Calculated properties

Crystal	Symmetry	Case	Theory	Remark	Computed E$_{g}$ [eV]
cubic AlRu$_{2}$Nb	No. 225	+1.5% [111] uniaxial strain, lateral dimensions fixed	HSE06	doubtful	0.26